Calculated properties

CCSD(T)//ωB97X-D3(BJ) predicts that the exchange reaction SiH3N(CH3)2(g) + Al(CH3)2Cl(g) → SiH2ClN(CH3)2(g) + AlH(CH3)2(g) (remark: not checked against measurements; the saddle lies below the separated products) has an activation enthalpy at 298 K (from separated reactants, singlet path) of 43.7 kJ/mol.
CCSD(T)//ωB97X-D3(BJ) predicts that the gas-phase dissociative electron attachment e⁻ + WCl4 → WCl3 + Cl⁻ (remark: not checked against measurements) has a thermochemical threshold energy at 0 K of 0.21 eV.
GGA-PBEsol predicts that polar orthorhombic (Pca21) HfO2 ((101) film at +1% biaxial strain, single domain, axis 1 the long one and 3 along the polarization as counted from fluorite) (remark: not checked against measurements) has an elastic constant C44 of 88 GPa, an elastic constant C55 of 86 GPa and an elastic constant C66 of 127 GPa.
scalar-relativistic r2SCAN gives the isolated neutral Al–Ge diatomic system (lowest electronic state found, spin-unrestricted) a net number of unpaired spins (1.8 Å apart) of 1, a net number of unpaired spins (2 Å apart) of 3 and a net number of unpaired spins (2.2 Å apart) of 3.
ωB97M-V//ωB97X-D3(BJ) gives the gas-phase formation of MoO(NH2NH)F3 and HF from MoOF4 and N2H4 by protonolysis a Eckart tunneling factor at the highest transition state (100 °C) of 1, a Eckart tunneling factor at the highest transition state (200 °C) of 1, a Eckart tunneling factor at the highest transition state (300 °C) of 1 and a Eckart tunneling factor at the highest transition state (400 °C) of 1.
DFT-LDA gives wurtzite Al0.75Sc0.25N with Y on 4.17% of the cation sites (stress-free, one quasi-random Al34Sc12Y2N48 cell, lowest unconstrained path found for polarization reversal in 48 formula units) (remark: not checked against measurements) a switching barrier of 69.7 meV per formula unit.
DD-r2SCAN predicts that Si-site Mn (Mn(Si)) in zinc-blende SiC (in its lowest form at each charge) (remark: not checked against measurements) has a relaxation volume (charge 0) of 3.1 Å³, a slope of the formation energy with tensile biaxial strain in the (001) plane (charge 0, minimum over orientations) of -103 meV/%, a slope of the formation energy with tensile biaxial strain in the (001) plane (charge 0, maximum over orientations) of 21 meV/%, a slope of the formation energy with tensile strain under uniaxial stress along [110] (charge 0, minimum over orientations) of -55 meV/% and a slope of the formation energy with tensile strain under uniaxial stress along [110] (charge 0, maximum over orientations) of 11 meV/%.
harmonic transition-state theory on rev-vdW-DF2 gives the decomposition of surface-bound CH2CHC to surface-bound CHCHC and hydrogen adatom on Ir(111) (remark: this method missed its lab check on barriers) a log10 of the forward rate constant in s⁻¹ (200 °C) of 6.8, a log10 of the forward rate constant in s⁻¹ (300 °C) of 7.9, a log10 of the forward rate constant in s⁻¹ (400 °C) of 8.7 and a log10 of the backward rate constant in s⁻¹ (300 °C, per site at unit coverages) of 7.7.